DFT results

We ran DFT-PBEsol on substitutional rhodium on the copper site (RhCu) (site 1 of 2) in famatinite-type Cu3AsSe4 (substitution level 1/12) and found that its ΔE_sub is 0.5 eV.
When P substituting for S (site 3 of 5) in Zr2Sn3S5Se5 (P3m1) (1 in 15) is calculated with PET-OMat-S (machine-learned potential) (remark: doubtful: it includes the strain energy of another functional's geometry), the ΔE_sub is 2.4 eV.
We ran r2SCAN+SOC on substitutional zinc on the niobium site (ZnNb) (5-fold site) in gamma-Nb4N3 (I4/mmm, no. 139) (substitution level 1/20) (remark: doubtful: it includes the strain energy of another functional's geometry) and found that its ΔE_sub is 2.1 eV.
When Cr substituting for V in Y2VO5 (C2/c) (1 in 4) is calculated with r2SCAN+rVV10 (remark: doubtful: it includes the strain energy of another functional's geometry), the ΔE_sub is 1.5 eV.
We ran HSE06+D3(BJ) on substitutional phosphorus on the sulfur site (PS) (site 1 of 2) in SnPt3S4Se4 (P-3m1, no. 164) (substitution level 1/16) (remark: doubtful: it includes the strain energy of another functional's geometry) and found that its ΔE_sub is 0.4 eV.
When substitutional iron on the iridium site (FeIr) in Ir2NiGa (Fm-3m, no. 225) (substitution level 1/16) is calculated with DFT-r2SCAN, the ΔE_sub is -0.2 eV.
When substitutional chlorine on the oxygen site (ClO) in NiC4N2H8O4 (C2/m, no. 12) (substitution level 1/8) is calculated with DFT-HSE06 (remark: doubtful: it includes the strain energy of another functional's geometry), the ΔE_sub is 3.2 eV.
When substitutional arsenic on the sulfur site (AsS) (site 2 of 6) in Cd7S6Se (R3m, no. 160) (substitution level 1/18) is calculated with AM05 (remark: doubtful: it includes the strain energy of another functional's geometry), the ΔE_sub is 2.4 eV.
When Cl substituting for O (4-fold site) in BaCaCuBiO5 (P4mm) (1 in 20) is calculated with DFT-PBEsol (remark: doubtful), the ΔE_sub is 1.6 eV.
We ran DFT-r2SCAN on substitutional iridium on the germanium site (IrGe) in chalcopyrite ZnGeP2 (substitution level 1/8) (remark: doubtful) and found that its ΔE_sub is 0.8 eV.
We ran DFT-HSE06 on Zr substituting for Hf in Mg2Hf2Pt3 (R-3m) (1 in 8) and found that its ΔE_sub is 0.1 eV.
When Zn substituting for Pt in Ti6PtSn (Pm-3) (1 in 4) is calculated with r2SCAN+SOC, the ΔE_sub is 2.1 eV.
When substitutional hafnium on the zirconium site (HfZr) in Zr2Rh2Ag (P4/mbm, no. 127) (substitution level 1/12) is calculated with SG4 (remark: doubtful: it includes the strain energy of another functional's geometry), the ΔE_sub is -0.1 eV.
When V substituting for Ti in HfTiN2O (I4mm) (1 in 5) is calculated with DFT-r2SCAN, the ΔE_sub is 2.0 eV.
We ran DFT-PBEsol on substitutional hafnium on the sodium site (HfNa) (next to 8 Na) in Na5Li3 (Im-3m, no. 229) (substitution level 1/20) (remark: doubtful) and found that its ΔE_sub is 3.4 eV.
When substitutional antimony on the bismuth site (SbBi) in Cu2BiInSe4 (I-42m, no. 121) (substitution level 1/4) is calculated with DFT-r2SCAN, the ΔE_sub is 0.5 eV.